We ran r2SCAN shifted to the HSE06 gap on Bi2OF4 (C2/c) and found that its absorption threshold for vertical transitions at α = 1 μm⁻¹ is 5.84 eV, its calculated absorption edge offset above Eg is 0.14 eV, its absorption threshold for vertical transitions at α = 10 μm⁻¹ is 6.18 eV, its α_dir(589 nm) is 0.00 per μm and its ideal solar cell efficiency η (thickness L = 0.5 μm, direct absorption) is 0.0 %.
When the barium zirconium oxide Ba2Zr7O16 (R-3) is calculated with r2SCAN shifted to the HSE06 gap, the absorption threshold for vertical transitions at α = 1 μm⁻¹ is 5.67 eV, the calculated absorption edge offset above Eg is 0.24 eV, the absorption threshold for vertical transitions at α = 10 μm⁻¹ is 5.94 eV, the α_dir(589 nm) is 0.00 per μm and the ideal solar cell efficiency η (thickness L = 0.5 μm, direct absorption) is 0.0 %.
We ran r2SCAN+rVV10 shifted to the HSE06 gap on C20H18N4NiO6 (P-1) and found that its absorption threshold for vertical transitions at α = 1 μm⁻¹ is 4.57 eV, its calculated absorption edge offset above Eg is 0.19 eV, its absorption threshold for vertical transitions at α = 10 μm⁻¹ is 4.94 eV, its α_dir(589 nm) is 0.00 per μm and its ideal solar cell efficiency η (thickness L = 0.5 μm, direct absorption) is 0.0 %.
We ran r2SCAN+rVV10 shifted to the HSE06 gap on C8H10CoN4O6S2 (P-1) and found that its absorption threshold for vertical transitions at α = 1 μm⁻¹ is 4.29 eV, its calculated absorption edge offset above Eg is 0.60 eV, its absorption threshold for vertical transitions at α = 10 μm⁻¹ is 5.08 eV, its α_dir(589 nm) is 0.00 per μm and its ideal solar cell efficiency η (thickness L = 0.5 μm, direct absorption) is 0.1 %.
When Cu1 Mo1 O6 Te1 (P21212) is calculated with r2SCAN+rVV10 shifted to the HSE06 gap, the absorption threshold for vertical transitions at α = 1 μm⁻¹ is 3.62 eV, the calculated absorption edge offset above Eg is 0.11 eV, the absorption threshold for vertical transitions at α = 10 μm⁻¹ is 3.85 eV, the α_dir(589 nm) is 0.00 per μm and the ideal solar cell efficiency η (thickness L = 0.5 μm, direct absorption) is 0.8 %.
When the barium calcium tungsten nitride BaCa2WN4 (Pmn21) is calculated with r2SCAN shifted to the HSE06 gap, the absorption threshold for vertical transitions at α = 1 μm⁻¹ is 3.77 eV, the calculated absorption edge offset above Eg is 0.21 eV, the absorption threshold for vertical transitions at α = 10 μm⁻¹ is 4.02 eV, the α_dir(589 nm) is 0.00 per μm and the ideal solar cell efficiency η (thickness L = 0.5 μm, direct absorption) is 0.4 %.
When MgP2O6 (C2/c) is calculated with r2SCAN shifted to the HSE06 gap, the absorption threshold for vertical transitions at α = 1 μm⁻¹ is 8.38 eV, the calculated absorption edge offset above Eg is 0.63 eV, the absorption threshold for vertical transitions at α = 10 μm⁻¹ is 9.68 eV, the α_dir(589 nm) is 0.00 per μm and the ideal solar cell efficiency η (thickness L = 0.5 μm, direct absorption) is 0.0 %.
We ran r2SCAN shifted to the HSE06 gap on the thallium bismuth fluoride TlBiF4 (P21/m) and found that its absorption threshold for vertical transitions at α = 1 μm⁻¹ is 4.98 eV, its calculated absorption edge offset above Eg is 0.23 eV, its absorption threshold for vertical transitions at α = 10 μm⁻¹ is 4.99 eV, its α_dir(589 nm) is 0.00 per μm and its ideal solar cell efficiency η (thickness L = 0.5 μm, direct absorption) is 0.0 %.
We ran r2SCAN+rVV10 shifted to the HSE06 gap on Rb3PuBr6 (P21/c) and found that its absorption threshold for vertical transitions at α = 1 μm⁻¹ is 5.50 eV, its calculated absorption edge offset above Eg is 1.89 eV, its absorption threshold for vertical transitions at α = 10 μm⁻¹ is 6.16 eV, its α_dir(589 nm) is 0.00 per μm and its ideal solar cell efficiency η (thickness L = 0.5 μm, direct absorption) is 0.0 %.
When C1 Ho1 N2 O2 Tb1 (P3m1) is calculated with r2SCAN shifted to the HSE06 gap (remark: 4f levels left out), the absorption threshold for vertical transitions at α = 1 μm⁻¹ is 5.95 eV, the calculated absorption edge offset above Eg is 0.78 eV, the absorption threshold for vertical transitions at α = 10 μm⁻¹ is 6.29 eV, the α_dir(589 nm) is 0.00 per μm and the ideal solar cell efficiency η (thickness L = 0.5 μm, direct absorption) is 0.0 %.
When the sodium chromium uranium oxide NaCrU2O8 (Cmmm) is calculated with r2SCAN+U shifted to the HSE06 gap, the absorption threshold for vertical transitions at α = 1 μm⁻¹ is 3.21 eV, the calculated absorption edge offset above Eg is 0.17 eV, the absorption threshold for vertical transitions at α = 10 μm⁻¹ is 3.98 eV, the α_dir(589 nm) is 0.00 per μm and the ideal solar cell efficiency η (thickness L = 0.5 μm, direct absorption) is 2.5 %.
We ran r2SCAN+rVV10 shifted to the HSE06 gap on RbCeSe2 (P63/mmc) and found that its absorption threshold for vertical transitions at α = 1 μm⁻¹ is 3.11 eV, its calculated absorption edge offset above Eg is 0.03 eV, its absorption threshold for vertical transitions at α = 10 μm⁻¹ is 5.00 eV, its α_dir(589 nm) is 0.00 per μm and its ideal solar cell efficiency η (thickness L = 0.5 μm, direct absorption) is 2.6 %.
When Y2O2(SO4) (I-42m) is calculated with r2SCAN shifted to the HSE06 gap, the absorption threshold for vertical transitions at α = 1 μm⁻¹ is 7.22 eV, the calculated absorption edge offset above Eg is 0.18 eV, the absorption threshold for vertical transitions at α = 10 μm⁻¹ is 7.39 eV, the α_dir(589 nm) is 0.00 per μm and the ideal solar cell efficiency η (thickness L = 0.5 μm, direct absorption) is 0.0 %.
We ran r2SCAN+U shifted to the HSE06 gap on Ba1 O8 P2 V1 (C2/m) and found that its absorption threshold for vertical transitions at α = 1 μm⁻¹ is 3.22 eV, its calculated absorption edge offset above Eg is 0.14 eV, its absorption threshold for vertical transitions at α = 10 μm⁻¹ is 4.23 eV, its α_dir(589 nm) is 0.00 per μm and its ideal solar cell efficiency η (thickness L = 0.5 μm, direct absorption) is 0.9 %.
We ran r2SCAN+U shifted to the HSE06 gap on the beryllium cobalt fluoride Be2CoF6 (C2/c) and found that its absorption threshold for vertical transitions at α = 1 μm⁻¹ is 5.43 eV, its calculated absorption edge offset above Eg is 0.12 eV, its absorption threshold for vertical transitions at α = 10 μm⁻¹ is 9.02 eV, its α_dir(589 nm) is 0.00 per μm and its ideal solar cell efficiency η (thickness L = 0.5 μm, direct absorption) is 0.0 %.
When C16H13N3O3 (R3) is calculated with r2SCAN+rVV10 shifted to the HSE06 gap, the absorption threshold for vertical transitions at α = 1 μm⁻¹ is 3.81 eV, the calculated absorption edge offset above Eg is 0.01 eV, the absorption threshold for vertical transitions at α = 10 μm⁻¹ is 3.97 eV, the α_dir(589 nm) is 0.00 per μm and the ideal solar cell efficiency η (thickness L = 0.5 μm, direct absorption) is 0.2 %.